Simulation summary

Formula & Space group & System & Functional & Remark & Result \\
\hline
Re & P63/mmc & interstitial N, under 1 bar of N2, if no compound forms & r2SCAN+rVV10 on rescaled r2SCAN geometries & the same calculation in r2SCAN missed its lab check on heats of solution & log₁₀ solubility of N (N/host atomic ratio) at 100 °C -5.5; log₁₀ solubility of N (N/host atomic ratio) at 400 °C -5.1; log₁₀ solubility of N (N/host atomic ratio) at 800 °C -4.9 \\
RuF5 + SiH3N(CH3)2 → Ru(N(CH3)2)F4 + SiH3F (ligand exchange, gas phase) & - & - & r2SCAN-D4//ωB97X-D3(BJ) & not checked against measurements & enthalpy of reaction at 298 K -202.0 kJ/mol \\